First-principles data

Crystal, Space group, System, Functional, Remark, Substitution energy E_sub [eV]
Y2Ir3Zn, R-3m, "Rh substituting for Ir, sublattice concentration 1/12", r2SCAN meta-GGA, -, 0.00
TaFeSi, Pnma, "Mo substituting for Ta, sublattice concentration 1/8", PET-OMAD-S (machine-learned potential), -, 0.58
Nb5Se4, I4/m, "Y substituting for Nb (7-fold site), sublattice concentration 1/15", TM, doubtful: it includes the strain energy of another functional's geometry, -0.89
L12 NbRu3, Pm-3m, "Li substituting for Ru, sublattice concentration 1/24", optB88-vdW, doubtful: it includes the strain energy of another functional's geometry, 0.68
CsYbCl3, R-3m, "Ba substituting for Cs, sublattice concentration 1/7", DFT (PBEsol), -, 1.66
La5AlSe8, I-4, "P substituting for Se (site 1 of 2), sublattice concentration 1/16", r2SCAN meta-GGA, doubtful, 1.09
VNi3Se4, P-43m, "Cr substituting for vanadium, sublattice concentration 1/4", r2SCAN+rVV10, "doubtful: the cells may be in different spin or electronic states, so their differences needn't come from the stated change", 0.54
HfSiO4, I41/amd, "Cd substituting for Hf, 1 in 6", r2SCAN meta-GGA, -, 12.89